Simulation summary

Ag at the Σ13 (510)[001] symmetric tilt grain boundary in fcc Cu, substituting for Cu, 3.07 solute atoms per nm²
functional: PBEsol + Landauer transport
remark: the same calculation in r2SCAN missed its lab check on pure metals' clean boundaries; may not be converged
segregation-induced change in GB specific resistance: 0.023 fΩ m²
specific resistance: 0.135 fΩ m²
mean reflection coefficient for electrons: 13.3 %
Landauer–Büttiker conductance per unit area: 0.9826 ×10¹⁵ S/m²

gas-phase ion-pair formation e⁻ + Mo(CO)2(PH3) → Mo(CO)(PH3)⁻ (rearranged) + CO⁺ + e⁻
functional: CCSD(T)//ωB97X-D3(BJ)
remark: not checked against measurements; some of this molecule's thresholds have a large triples correction
0 K thermochemical threshold energy: 14.18 eV

c-Si, O$_{Si}$ defect, charge 0, atom: O with 2 Si at 1.69 Å, part of the defect
functional: r2SCAN ΔSCF
remark: such values missed their lab check; one k-point can split like atoms by about 0.3 eV
O 1s BE shift referenced to the O_i defect with charge 0: 0.17 eV
O 1s BE shift due to initial-state effects, relative to the O_i defect at q = 0: 0.56 eV
final-state relaxation contribution to the O 1s BE shift (reference: O interstitial at charge 0): -0.39 eV

amorphous SnO2, reaction Sn-O + HF → Sn-F + H-O of one molecule with one Sn-O bond, at one 1.97 Å bond picked for a low product, with the attacked Sn bonded to 5 O, and the leaving O to 2 Sn at an angle of 142° to the bond
functional: PBE0-D3(BJ) on r2SCAN+rVV10 geometries
remark: the same calculation in r2SCAN+rVV10 missed its lab check on reaction energies; a learned potential made the glass; other bonds change too; the search is unsure in glasses with a metal; the molecule splits at another bond first; the attacked bond doesn't fully break
energy of reaction from the separated gas molecule and glass, negative when energetically favored: -1.78 eV

SiH$_4$ adsorbed on the Si/Ti-terminated Ti$_5$Si$_3$(0001) surface
functional: RPBE//rev-vdW-DF2
remark: the same calculation in rev-vdW-DF2 missed its lab check on binding energies; its magnetic state may differ from rev-vdW-DF2's; the program warned about an electronic state
ΔG$_{ads}$ (harmonic approximation, 200 °C, 10 Pa): -0.48 eV
ΔG$_{ads}$ (harmonic approximation, 300 °C, 10 Pa): -0.23 eV
ΔG$_{ads}$ (harmonic approximation, 400 °C, 10 Pa): 0.01 eV

Ge (No. 194), cubic stacking band of 4 layers on (0001), two-interface total
functional: r²SCAN
remark: not checked against measurements
fault energy per unit area: -165 mJ/m²
unrelaxed fault energy: -159 mJ/m²

monoclinic (P21/c) ZrO2 with In on 6.25% of the cation sites and compensating vacancies on 1.56% of the O sites, stress-free, one quasi-random Zr30In2O63 cell
functional: r2SCAN+rVV10
density (ρ): 5.863 g/cm^3
effective polar phonon frequency: 346 cm^-1

slab model of the antipolar orthorhombic Pbca ZrO$_2$ (100) surface (free-standing, 6 cation layers), hkl in the 10.1 × 5.3 × 5.1 Å cell setting, 1 H$_2$O/27 Å² adsorbed on each face
functional: LDA on r2SCAN+rVV10 geometries
remark: the same calculation in r2SCAN+rVV10 missed its lab check
E$_{surf}$ (mean of both faces, relative to the crystal and free H2O at 0 K): 0.68 J/m2
adsorption energy per H$_2$O relative to the bare film (negative if favorable): -2.127 eV

gaseous LuMe, name: methyllutetium
functional: ωB97M-V//ωB97X-D3(BJ)
ground-state 2S + 1 value: 1

pristine Ru(0001), reaction HfCl4 → HfCl3* + Cl*, slab cell with a surface area of 1.01 nm²
functional: rev-vdW-DF2//r2SCAN+rVV10
remark: r2SCAN+rVV10 missed its lab check on barriers; the saddle may be that of another motion
activation barrier from the adsorbed state: 0.08 eV
saddle-point energy relative to the isolated reactants: -2.32 eV

initially bare wurtzite ZnO(10-10), after adsorbing 4.5 HCl per nm², reaction HCl(g) → HCl(surface, split or whole), 1.34 nm² cell
functional: HSE06//r2SCAN+rVV10
remark: not checked against measurements
coverage-averaged reaction energy, 0 → this coverage: -2.04 eV
mean ΔE$_{rxn}$ from 3.0 nm⁻² up to this coverage: -1.90 eV

GaInZnO$_4$ (No. 160), ordered structure model
functional: r²SCAN
In–O distance to the 6 nearest O neighbors: 2.19 Å
harmonic indium–oxygen stretch constant for the 6 closest oxygen atoms: 4.3 eV/Å²

conversion of adsorbed H$_2$O and adsorbed chlorine into adsorbed HCl and adsorbed OH on Rh(211)
functional: harmonic transition-state theory on rev-vdW-DF2
remark: this method missed its lab check on barriers; freeing the products takes more than this barrier; a reactant or product has no intact minimum
common logarithm of the rate constant of the forward reaction in s⁻¹ per site, at 200 °C and unit coverages: -0.1
common logarithm of the rate constant of the forward reaction in s⁻¹ per site, at 300 °C and unit coverages: 1.9
common logarithm of the rate constant of the forward reaction in s⁻¹ per site, at 400 °C and unit coverages: 3.4

3C-SiC, Va$_{C}$–Va$_{Si}$, 3C polytype, charge -1, spin 1/2, about Cs symmetry, nucleus: C with 3 Si at 1.83 Å, with the most spin
functional: HSE
¹³C hyperfine tensor eigenvalue with the smallest absolute value: 77.2 MHz
intermediate-magnitude principal value of the ¹³C hyperfine tensor: 77.4 MHz
principal ¹³C hyperfine coupling constant of largest magnitude: 250 MHz
core spin-polarisation contribution to the ¹³C Fermi contact term: -65.3 MHz

one zinc atom on an unsupported hexagonal BN monolayer with a 21.8° tilt boundary of five- and seven-membered rings, with N-N bonds, adsorbed from above, 96-atom sheet supercell
functional: HSE06+rVV10 on r2SCAN+rVV10 geometries
remark: the cell has a second, opposite boundary
highest occupied level relative to vacuum on the atom side: -6.01 eV
LUMO energy relative to the vacuum level on the atom's side: -1.84 eV

ordered In$_{0.125}$Al$_{0.875}$N (No. 8), Na$_{Al}$ defect, ordered-alloy cell, site 2a, N coordination number 4, mean interatomic distance to these N atoms 1.91 Å
functional: r2SCAN with HSE06 band edges + a polaron self-interaction correction
remark: the host's gap may be too narrow
double acceptor level (-1/-2) above E$_v$: 2.02 eV
double acceptor level (-1/-2) below E$_c$: 2.51 eV

CuNiSb$_2$ (No. 164), (0001) single crystal, transport along [11$\bar{2}$0], fully diffuse surface scattering (p = 0)
functional: r2SCAN + a Boltzmann size-effect model
remark: not checked against measurements; its bulk resistivity comes from a calculation that missed its lab check
resistivity at 295 K for a film thickness of 5 nm: 18.3 micro-ohm cm
resistivity at 295 K for a film thickness of 10 nm: 13.2 micro-ohm cm
resistivity at 295 K for a film thickness of 20 nm: 10.5 micro-ohm cm

Si0.5Ge0.5(100)-(2×1), with one H on each dimer atom, etch step (*Ge)(*GeH)(*Si)Si(OH) + H2O(g) → (*Ge)(*GeH)Si(OH)2 + *SiH (H2O breaking the Si-Si back bond), at the Si that starts bonded to O at 1.66, Si at 2.36, Ge at 2.40 and Ge at 2.47 Å, whose 2.36 Å bond breaks, 1.22 nm² cell
functional: HSE06-D3(BJ)//r2SCAN+rVV10 with a ωB97M-V cluster correction
remark: r2SCAN+rVV10 missed its lab check on barriers; one random arrangement of the alloy
activation energy from the adsorbed state: 1.62 eV
ΔE$_{TS}$ vs. isolated reactants: 1.16 eV
back-reaction barrier: 1.69 eV

N in place of one Ta atom 4.6 Å below the Ta(110) surface, N relaxes off the site
functional: RPBE on rescaled rev-vdW-DF2 geometries
remark: the same calculation in rev-vdW-DF2 missed its lab check on pure metals
ΔE$_{sub}$ (N from NH$_3$(g) − 3/2 H$_2$(g), Ta to Ta(s)): 1.10 eV

a-InGaZnO (In:Ga:Zn = 1:3:2), O atom (bonded to 2 In, 1 Ga and 1 Zn at 1.87 to 2.40 Å), quenched structure 3, no defects
functional: HSE06 on r2SCAN geometries
remark: such values missed their lab check; a learned potential made the glass
¹⁷O C_Q: -2.39 MHz

ordered Ge$_{0.25}$Si$_{0.75}$ (No. 115), P$_{i}$ defect, atomically ordered alloy
functional: DD-RSH-CAM
minimum P–Si interatomic distance in charge state +1: 2.23 Å
minimum P–Si interatomic distance in charge state 0: 2.18 Å
minimum P–Si interatomic distance in charge state -1: 2.15 Å

HF on an a-SiO$_2$ surface with an OH density of 4.1 nm⁻², undissociated, 0.69 molecules/nm²
functional: r2SCAN+rVV10
remark: one small patch, and a learned potential made the glass; the surface is metastable, as it has a lower form
minimum H-bond length, adsorbate F-H···O (H···acceptor distance): 1.59 Å
largest change in d(F–H) from the free to the adsorbed molecule: 0.037 Å

monoclinic HfO$_2$ (No. 14), Mo$_{i}$ defect, charge +2, spin 1, about Ci symmetry, nucleus: Hf with 7 O at 2.05 to 2.30 Å and 1 Mo at 2.56 Å, 2.56 Å from the atom with the most spin, mean of 2 alike
functional: PBEsol on HSE06 geometries
remark: the ground state is unsure
net unpaired spin inside the atomic Voronoi polyhedron: -0.009 electrons

peroxide defect (q = +2) formed by hole self-trapping in amorphous In-Ga oxide with In:Ga = 3:1, residing within a few Å of oxygen at the upper edge of the valence band, initially bound to indium at 2.05, 2.14 and 2.19 Å, E$_F$ at the bottom of the conduction band, relative to the film without defects
functional: HSE
remark: a learned potential made the glass; not checked against measurements, and a related check on crystals missed; one site in one model
charged-state formation energy (q = +2): 2.10 eV

the gas-phase dissociative ionization e⁻ + IrCl3(OH) → IrCl3 + OH⁺ + 2 e⁻
functional: B2GP-PLYP-D3(BJ)//ωB97X-D3(BJ)
remark: not checked against measurements
0 K thermochemical threshold energy: 15.46 eV

near-interface O vacancy with added NH, for a-Al$_2$O$_3$ on a-InGaZnO$_4$, 0.2 angstroms inside the InGaZnO$_4$ (amorphous) from interface 1
functional: HSE
remark: one site in one model
total spin moment in charge state +2: 0.00 Bohr magnetons

the second intermediate in the aqueous cleavage of the Ge-O bond of Ge(OH)3-OH by HF2⁻, 3 further explicit waters, etchant at 1 mol/L, associative path; at this point: adduct
functional: B3LYP-D4/C-PCM
Ge–O(leaving group) distance: 2.000 Å
length of the new Ge-F bond: 1.857 Å
angle between the newly formed bond and the leaving-group bond: 173 degrees

Si(001)/SiO$_2$/HfO$_2$ stack, O atom (bonded to 2 Si at 1.61 to 1.70 Å with an angle of 160°; 1.7 Å from the defect's centre; at the Si/SiO2 interface at the channel's lower face) at a Si dangling bond (backed by two Si and one O) (charge -1; 0.1 Å into the Si from the Si/SiO2 interface at the channel's lower face) in a stack
functional: r2SCAN ΔSCF on HSE06 geometries
remark: atoms' shifts narrowly missed their lab check; one small model of the interface
ΔBE (O 1s, same atom, with defect minus without): -1.04 eV

reaction chain-C6* → CCCCC* + C* on Co/Si-terminated CoSi(100), chain-C6: a chain of bare carbon atoms
functional: optB88-vdW//rev-vdW-DF2
remark: not checked against measurements; the surface itself rearranges
reaction energy E$_{rxn}$, non-interacting separate adsorbates: 1.12 eV

Ni2Si (Pnma), (101) surface, outer planes as cut: Ni/Ni/Ni/Si at depths of 0.0/0.1/0.4/0.7 Å, axes: 5.0 × 3.7 × 7.0 Å
functional: optB88-vdW//rev-vdW-DF2
remark: not checked against measurements
E$_{vac}$ − E$_F$: 4.74 eV
measured: Ni2Si (Pnma): work function = 4.94 eV

neutral Ar atom interacting with a neutral Bi atom in vacuum, lowest potential curve found, separated-atom asymptote set to zero
functional: scalar-relativistic MP2
remark: not checked against measurements
interatomic potential at 0.4 Å: 4067.9 eV
interatomic potential at 0.45 Å: 2898.4 eV
interatomic potential at 0.5 Å: 2125.0 eV
interatomic potential at 0.6 Å: 1223.4 eV
interatomic potential at 0.7 Å: 731.4 eV
interatomic potential at 0.8 Å: 451.5 eV

thermal ALD of NiSi on Ni/Si-terminated NiSi(111) from Ni(CH2CHCH2)2, then SiH2Cl2, doses: 10 Pa for 2 s then 100 Pa for 10 s, with 5 s purges
functional: a mean-field microkinetic model on optB88-vdW//rev-vdW-DF2 (worse than guessing on published processes)
remark: this model missed its lab check; growth from the precursor alone may be false; the model has no sink for the precursor's carbon, so any that stays limits growth; unlimited, CVD-like growth from an endless supply of gas, off the film's composition, with solid C favoured; not yet steady
net Ni GPC at 300 °C: 0.25 atoms/nm²
net Si GPC at 300 °C: 0.00 atoms/nm²